DFT results

Task: estimate the r2SCAN, against HSE06's band edges result for substitutional Ca on the Nd site in BaNd2Ir2H12Te [P-3m1] (remark: 4f levels left out).
Answer: defect's donor level, below the conduction-band bottom 2.10 eV, defect's deepest level, from the nearer band edge 0.59 eV and dopant acceptor level above the valence-band top 0.59 eV